DFT results

At the r2SCAN-D4/SMD//B3LYP-D4 level, the aqueous reaction of HF with the Al-silicate model cluster [Al(OH)3-OSi(OH)3]⁻ to break the Al-O bond (3 extra explicit H2O, [etchant] = 1 M, incoming ligand coordinates to the metal first) (remark: this method missed its lab check; includes the metal's uptake of water; the metal may hold too few waters; forms with a further bridge, which can be much lower, were left out) shows a G_rel of the reactant complex (RC) at 25 °C, with the infinitely separated reactants set to zero of -16.4 kJ/mol, a ΔG_TS1 relative to the sum of the isolated reactants (Al–F bond making, T = 25 °C) of 17.9 kJ/mol, a ΔG(INT1) at 25 °C relative to separated reactants (scissile bond intact, incoming non-water ligand coordinated to the metal) of -46.6 kJ/mol, a G(TS2, 2 H transfers) − G(separated reactants) at 25 °C of 8.2 kJ/mol, a ΔG of the second intermediate vs. separated reactants (bond intact, new ligand other than H2O on the metal, 25 °C) of -7.2 kJ/mol and a ΔG(separated reactants → product complex) at 25 °C of -27.1 kJ/mol.

According to harmonic transition-state theory on rev-vdW-DF2, cyclo[CH(SiH3)CHCHCHCH](ads) → C5H5(ads) + SiH3(ads) over Ni/Si-terminated NiSi (111) (remark: this method missed its lab check on barriers; a much lower path may exist; the saddle is mainly another motion than the bond's breaking) has a log10 k_fwd (s⁻¹) at 200 °C of -2.7, a log10 k_fwd (s⁻¹) at 300 °C of 0.0, a log10 k_fwd (s⁻¹) at 400 °C of 2.0, a log10 of the backward rate constant in site⁻¹ s⁻¹ at 300 °C and unit coverages of -7.8 and a log10 of the reaction probability per incident gas molecule at 300 °C of -3.6.

At the r2SCAN on HSE06 geometries level, a vacancy–fluorine defect pair (v_C–F_C) in 4H-silicon carbide (4H polytype, charge +2, spin 1/2, on the quasi-cubic site of C and the quasi-cubic site of C, about C1 symmetry, nucleus: Si with 3 C at 1.86 to 1.91 Å and 1 Si at 2.60 Å, 3.2 Å from the atom with the most spin) shows a local spin population from Voronoi analysis of 0.190 electrons.

According to PBEsol on HSE06 geometries, a hydrogen–platinum defect pair (H_i–Pt_Si) in diamond cubic silicon (charge 0, spin 1/2, about Cs symmetry, nucleus: Si with 4 Si at 2.35 to 2.36 Å, 3.95 Å from the atom with the most spin, mean of 2 alike) (remark: the isotropic part lacks core polarization) has a ²⁹Si Fermi contact term of -13.8 MHz and an axial spin-dipolar term b of the ²⁹Si A-tensor (A∥ = a_iso + 2b) of -2.87 MHz.

According to RPBE//rev-vdW-DF2, the reaction CCHCHCHCCC* → CCHCHCHC* + C2* on Al/Co-terminated CoAl(110) (remark: not checked against measurements; the program warned about an electronic state) has a reaction energy relative to isolated adsorbed species, without coadsorbate interactions of -0.79 eV.

According to ωB97X-D3(BJ), the gas-phase protolysis NiCp2 + HCOOH → Ni(HCOO)Cp + CpH has a length of the reacting Ni–C bond in the first reactant of 2.19 Å, a Mayer bond order in reactant 1 of the Ni–C bond involved in the reaction of 1.87, a Hirshfeld charge q_Ni in reactant 1 of 0.23 e, a length of the reacting H–O bond in the second reactant of 0.97 Å and a Mayer bond order in reactant 2 of the H–O bond involved in the reaction of 0.95.

At the r2SCAN ΔSCF on r2SCAN+rVV10 geometries level, an S atom (bonded to 2 O, and to 2 Ir of the surface) of intact adsorbed SO2 on bare Ir(111) (coverage 0.98 per nm²) shows a binding energy of the S 2p3/2 photoemission line (zero at the Fermi level, calibrated using one measured line) of 165.16 eV.

According to PBE0-D3(BJ)//ωB97X-D3(BJ), the ionizing electron–Rh(CO)(NH3) collision in the gas phase that yields the Rh(CO) cation, a neutral NH3 fragment and 2 free electrons (remark: not checked against measurements) has a thermodynamic energy threshold E_thr at 0 K of 9.14 eV.

According to r2SCAN+rVV10, w-Al0.75Sc0.25N with Zn at 18.8% of the metal sites and charge-balancing vacancies at 6.25% of the N sites (fully relaxed Al27Sc12Zn9N45 supercell, one special quasi-random structure) has a density (ρ) of 3.673 g cm⁻³, an effective polar phonon frequency normal to the c axis of 588 1/cm and an effective polar phonon frequency along c of 454 1/cm.

At the r2SCAN on r2SCAN+rVV10 geometries level, an N atom (in C2H6N; bonded to 2 C, and to 2 W of the surface) of the adsorbed product of the step Hf(NMe2)4 → Hf(NMe2)3* + NMe2* on bare (110)-oriented tungsten surface (adsorbed at an areal density of 0.88/nm²) (remark: the product may have lower forms) shows a Bader atomic charge q(N) in the electronic ground state of -1.23 e, a net Bader charge of the core-ionized nitrogen atom, core-hole charge included of -1.20 e and a core-hole-induced increase in the adsorbate's Bader electron count (overestimates CT) of 0.61.

At the r2SCAN+rVV10//rev-vdW-DF2 level, Ni(111) bearing an EtCp adlayer (slab area 0.85 × 10⁻¹⁴ cm² per cell) (remark: not checked against measurements) shows an adsorbate formation energy averaged over the layer, 1.2 nm⁻², with chemical potentials set by CH4(g) and H2(g) of 5.96 eV, an adsorbate formation energy averaged over the layer, 2.4 nm⁻², with chemical potentials set by CH4(g) and H2(g) of 6.16 eV and an adsorbate formation energy averaged over the layer, 3.5 nm⁻², with chemical potentials set by CH4(g) and H2(g) of 6.70 eV.

At the ωB97X-D3(BJ) level, gaseous HfCl2(NEt2)⁻ (singlet, anion of: dichloro(diethylamido)hafnium) shows a zero-point energy of 3.814 eV.

At the dielectric-dependent r2SCAN hybrid on r2SCAN geometries level, Ga on As's site at the As core of the 30° Shockley partial in gallium(III) arsenide [F-43m] (Burgers vector 1/6⟨112⟩, line along ⟨110⟩, glide plane (111), core structure: glide set, with its core atoms paired along the line, one defect per 16.0 Å of line) (remark: the same calculation in r2SCAN missed its lab check in Si; includes the potential of a charged line, which depends on the cell) shows an Eb to the dislocation (q = -1, Eb > 0 attractive) of 1.25 eV.

According to r2SCAN+rVV10, the reaction HfCp2Cl2 → C10H9Cl2Hf* + H* (by C-H scission; HfCp2Cl2 = dichlorobis(cyclopentadienyl)hafnium) at a full inhibitor layer of acetic acid (bound by AcOH → C2H3O2* + ½ H2; 7.6 per nm²), less one molecule per cell, on Ru (0001), bare (1.57 nm² of surface per supercell) has a dTS(C–H), reacting atoms of 1.69 Å, a dTS(H–Ru), reacting atoms of 1.63 Å and a dTS(C–Ru), reacting atoms of 2.12 Å.

According to RPBE//r2SCAN+rVV10, the reaction Ni* + 2 Cl* + 2 NMe3(g) → Ni vacancy + NiCl2(NMe3)2(g) at a top Ni atom (originally bonded to 5 Cl) on (10-14) surface of NiCl2 (periodic surface cell, 1.44 nm² in area) (remark: not checked against measurements) has a net reaction energy per atom removed of 0.24 eV.

According to PBE0-D3(BJ) on r2SCAN+rVV10 geometries, one H2O molecule in amorphous hydrogenated silicon carbonitride (a-SiCN:H) containing 39 at.% hydrogen (Si36N22C28H54 model) (bottleneck of one cell, d(center–nearest atom) = 1.24 Å in the unperturbed host, guest–host d_min = 1.76 Å for H···N) (remark: not checked against measurements; the glass is a bond-switching model; for the intact gas, which may also react with the glass) has an activation energy of permeability (peak of the lowest-barrier path across the glass, gas-phase reference) of 0.82 eV and a migration energy Em (deepest site to the peak of the lowest-barrier path across the glass) of 1.50 eV.